DFT results

At the HSE06 on r2SCAN geometries level, a Ga atom (neighbours O at 1.81, 1.85 and 1.92 Å; nearest metal Ga at 3.10 Å; 1.89 Å from the defect) with the most spin in its sphere at an O vacancy (charge +1; the missing O was bonded to 1 In, 1 Ga and 2 Zn; nearest metals Ga at 1.9 Å, In at 2.2 Å, Zn at 2.4 Å, Zn at 2.6 Å and Ga at 3.4 Å) in amorphous phase of InGaZnO4 (270 K/ps quench) (remark: not checked against measurements; a learned potential made the glass; this method's Ga and In couplings were 30 to 70% too small in two measured radicals; the isotropic part lacks core polarization; this form is never the stable one in HSE06) shows a Fermi contact term of the ⁶⁹Ga nucleus of 2072 MHz, a ⁶⁹Ga principal HFCC (smallest in magnitude) of 2003 MHz, an intermediate-magnitude principal component of the gallium-69 hyperfine interaction of 2005 MHz and a largest-magnitude principal component of the gallium-69 hyperfine interaction of 2208 MHz.